DFT results

Task: estimate the r2SCAN meta-GGA result for a neutral silver monovacancy in Ag2GeSTe2 (Cmc2_1).
Answer: vacancy-induced change in total magnetic moment 0.00 μ_B

Q: What does r2SCAN meta-GGA give for a neutral tantalum monovacancy in C5Nb2Ta4 (C2/m)?
A: The vacancy-induced change in total magnetic moment is 0.00 μ_B.

Q: What does r2SCAN meta-GGA give for a neutral Ga vacancy in LaGaTe2 (Pmc21)?
A: The vacancy-induced change in total magnetic moment is 0.00 μ_B.

Q: What does r2SCAN+rVV10 give for a neutral zinc monovacancy in Cd2SeTe3Zn2 (C2)?
A: The vacancy-induced change in total magnetic moment is 0.86 μ_B.

Task: estimate the r2SCAN+rVV10 result for a neutral oxygen monovacancy in Ga4K2O7 (P-31m).
Answer: vacancy-induced change in total magnetic moment 0.00 μ_B

Task: estimate the r2SCAN meta-GGA result for a neutral aluminum monovacancy in AlNdO3 perovskite (R-3c) (remark: 4f moments left out).
Answer: vacancy-induced change in total magnetic moment 1 μ_B

Q: What does r2SCAN meta-GGA give for a neutral O vacancy in CaNb2O6 (C2/m)?
A: The vacancy-induced change in total magnetic moment is 0.00 μ_B.

Q: What does r2SCAN+rVV10 give for a neutral calcium monovacancy in Ca6HfO8 (Fm-3m)?
A: The vacancy-induced change in total magnetic moment is 1.97 μ_B.

Task: estimate the r2SCAN meta-GGA result for a neutral mercury monovacancy in Hg3S2Se (C2).
Answer: vacancy-induced change in total magnetic moment 0.00 μ_B

Task: estimate the r2SCAN meta-GGA result for a neutral Se vacancy in Tl3ErSe3 (P21/m) (remark: 4f moments left out).
Answer: vacancy-induced change in total magnetic moment 0.00 μ_B

Task: estimate the r2SCAN+U result for a neutral O vacancy in Cu3MgFe2O8 (R-3m).
Answer: vacancy-induced change in total magnetic moment 0.00 μ_B

Task: estimate the r2SCAN meta-GGA result for a neutral S vacancy in Ag2ZnSnS4 (I-42m).
Answer: vacancy-induced change in total magnetic moment 0.00 μ_B

Q: What does r2SCAN meta-GGA give for a neutral oxygen monovacancy in Ba3IrO9Ru2 (R-3m)?
A: The vacancy-induced change in total magnetic moment is 0.16 μ_B.

Task: estimate the r2SCAN+rVV10 result for a neutral cadmium monovacancy in CdMg2S4Zn (I-42m).
Answer: vacancy-induced change in total magnetic moment 0.00 μ_B

Q: What does r2SCAN meta-GGA give for a neutral S vacancy in sulvanite-type Cu3TaS4 (P-43m)?
A: The vacancy-induced change in total magnetic moment is 0.00 μ_B.

Q: What does r2SCAN meta-GGA give for a neutral oxygen monovacancy in MgNi4O6 (Cmcm)?
A: The vacancy-induced change in total magnetic moment is 4.31 μ_B.

Task: estimate the r2SCAN meta-GGA result for a neutral copper monovacancy in Cu2GeS4Sr (P3_221).
Answer: vacancy-induced change in total magnetic moment 0.00 μ_B

Q: What does r2SCAN+rVV10 give for a neutral selenium monovacancy in CuHf2NaSe5 (Cmcm)?
A: The vacancy-induced change in total magnetic moment is 0.00 μ_B.

Q: What does r2SCAN meta-GGA give for a neutral Zn vacancy in Hg2ZnO3 (Cmc21)?
A: The vacancy-induced change in total magnetic moment is 0.00 μ_B.

Q: What does r2SCAN meta-GGA give for a neutral titanium monovacancy in Co4Ge7Ti4 (I4/mmm)?
A: The vacancy-induced change in total magnetic moment is 0.84 μ_B.

Q: What does r2SCAN meta-GGA give for a neutral O vacancy in BiMn2O6 (P-31m)?
A: The vacancy-induced change in total magnetic moment is 0.00 μ_B.

Task: estimate the r2SCAN meta-GGA result for a neutral vanadium monovacancy in MgRu3V2 (P-3m1).
Answer: vacancy-induced change in total magnetic moment 0.00 μ_B

Q: What does r2SCAN meta-GGA give for a neutral silicon monovacancy in HoPt2Si2 (P4/nmm) (remark: 4f moments left out)?
A: The vacancy-induced change in total magnetic moment is 0.00 μ_B.

Q: What does r2SCAN meta-GGA give for a neutral N vacancy in Sc4ZrN4 (R-3m)?
A: The vacancy-induced change in total magnetic moment is 0.00 μ_B.